Computed values

Formula  Space group  Functional  Magnetic moment [μB/atom]
CrSi4P4  P1  r²SCAN  0.22
HfCo  Cmcm  r²SCAN  0.00
plutonium oxychloride (PuOCl)  P4/nmm  r2SCAN+U  1.67
Ba2YCoO5  P2_1/c  r2SCAN+U  0.00
K3Gd3P4S16  C2/c  r2SCAN+rVV10  0.81
RbLuNiS3  P2_1/m  r2SCAN+rVV10  0.00
FrMn5Se8  C2/m  r²SCAN  1.43
EuSiF6  R-3m  r²SCAN  0.88
HfCoSn  F-43m  r²SCAN  0.00
Cs2KRuOF5  I4mm  r²SCAN  0.00
CuCd2F8  C2/m  r²SCAN  0.00
FeMoF5  C2/c  r2SCAN+U  0.14
MnFe3(PO4)4  Pc  r2SCAN+U  0.00
Pd3PtAg  C2/m  r²SCAN  0.23
Tl3CuZn2F9  C2/m  r²SCAN  0.07
AgNiF3  R-3  r2SCAN+U  0.40
Fr8AmO6  R-3  r2SCAN+rVV10  0.00
MgNiMnO(PO4)2  Pnma  r2SCAN+U  0.07
K3AmAs2S8  C2/c  r2SCAN+rVV10  0.43
In2ZrF11  Ibam  r²SCAN  0.07
NbCoIrGa  I-4m2  r²SCAN  0.00
Y3ReO7  C222_1  r²SCAN  0.00
Al2TiCl8  P2_1/c  r2SCAN+U+rVV10  0.00
CsCuIBr6  P1  r2SCAN+rVV10  0.00
LaMgNi10  Pmmm  r²SCAN  0.39
Ni9InSi2  P4/mmm  r²SCAN  0.11
Mn2Rh3Pt4  C2/m  r²SCAN  0.00
YMnS3  Pnma  r²SCAN  0.00
TiAu8Zn2  C2/m  r²SCAN  0.00
Zr2CoP  P2_1/m  r²SCAN  0.00
Ti5Ta2Nb  Fmm2  r²SCAN  0.00
Ca3Y  R-3m  r²SCAN  0.00